4H-SiC (space group P63mc, No. 186), P substituting for C complexed with F substituting for C, 4H polytype, charge +1, spin 1/2, on the quasi-cubic site of C and the quasi-cubic site of C, about C1 symmetry, nucleus: Si with 4 C at 1.87 to 1.90 Å, 2.98 Å from the atom with the most spin by PBEsol on HSE06 geometries (remark: the isotropic part lacks core polarization) => isotropic ²⁹Si hyperfine coupling a -22.3 MHz, axial ²⁹Si hyperfine coupling b (A∥ = a + 2b) -0.88 MHz
α-Ga2O3 (R-3c) with Ta on 6.25% of the Ga sites (2.6×10²¹ cm⁻³), periodic array of neutral dopants, at the undoped r2SCAN lattice, no spin-orbit coupling by HSE06 on r2SCAN geometries (remark: not checked against measurements; dopant states pin the Fermi level, so the carrier count is an estimate) => mean energy of the minority-spin Ta d level in the conduction band (above the valence band edge) 7.96 eV, bottom of the minority-spin Ta d level in the conduction band (above the valence band edge) 7.51 eV, top of the minority-spin Ta d level in the conduction band (above the valence band edge) 8.44 eV, filling of the minority-spin Ta d level in the conduction band 0.0 %, share on Ta of the minority-spin Ta d level in the conduction band 53 %
Ni3Si (space group Pm-3m, No. 221), AuCu₃-type structure, shear strain on (111) in [11-2], with all other stresses allowed to relax by r²SCAN (remark: this method missed its lab check; in r2SCAN an instability sets in before the peak) => ideal shear strength (first peak of the true stress) 8.85 GPa, ratio of the ideal strength to the shear modulus 0.087
V_O–2H complex near the Al2O3/GaN(0001) interface, depth 2.7 Å in a-Al2O3 from interface 1 with the Ga face (0001) of GaN by HISS (remark: one site in one model; includes a wider rearrangement of the stack; a lower structure may be missing; not checked against measurements) => binding energy (positive if bound) relative to 2 free H atoms (charge +2 before and after) 3.25 eV, binding energy (positive if bound) relative to 2 free H atoms (Fermi level at mid-gap of GaN) 3.25 eV
(001)-oriented CuCl2 surface, reaction Cu(CH3COO)* + Cl* + CH3COOH(g) → Cu(CH3COO)2* + HCl(g) at a top Cu atom (originally bonded to 4 Cl), surface unit cell of 1.67 nm² by rev-vdW-DF2//r2SCAN+rVV10 (remark: not checked against measurements; a lower magnetic state may exist; its electronic state is in doubt) => reaction energy of the ligand's uptake 0.53 eV
ferroelectric LiNbO3 (space group R3c, No. 161), Rh substituting for Li by HSE (remark: this charge state isn't settled) => distance from the Rh atom to its nearest neighbour, O (charge +2) 2.01 Å, displacement of the Rh atom from the lattice site (charge +2) 0.26 Å, distance from the Rh atom to its nearest neighbour, O (charge +1) 2.05 Å, displacement of the Rh atom from the lattice site (charge +1) 0.27 Å, distance from the Rh atom to its nearest neighbour, O (charge 0) 2.26 Å, displacement of the Rh atom from the lattice site (charge 0) 0.23 Å
amorphous SnO2, reaction Sn-O + H2O → Sn-OH + H-O of one molecule with one Sn-O bond, at one 2.05 Å bond picked as typical, with the attacked Sn bonded to 6 O, and the leaving O to 3 Sn at angles of 102° and 130° to the bond by rev-vdW-DF2 on r2SCAN+rVV10 geometries (remark: the same calculation in r2SCAN+rVV10 missed its lab check on reaction energies; a learned potential made the glass; other bonds change too; the search is unsure in glasses with a metal; the attacked bond doesn't fully break; includes a lasting rearrangement of the glass) => reaction energy (from the free gas and the empty glass, negative if favourable) 0.95 eV
clean InN(0001)-(2×2) with In adatoms, reaction CH4(g) → CH3* + H* (dissociative adsorption; CH3 goes to the In rest atom and H to the In adatom) at an adatom and the nearest rest atom (bare In and bare In), surface cell area 1.30 nm² by transition-state theory on rev-vdW-DF2//r2SCAN+rVV10 (remark: r2SCAN+rVV10 missed its lab check on barriers; its electronic state is in doubt; the path was followed in a higher electronic state) => log10 of the rate of crossing the barrier in s⁻¹ (from the gas at 1 Torr, per free site, 400 °C) -7.4, log10 of the rate of crossing the barrier in s⁻¹ (from the gas at 1 Torr, per free site, 550 °C) -5.4, log10 of the rate of crossing the barrier in s⁻¹ (from the gas at 1 Torr, per free site, 700 °C) -4.0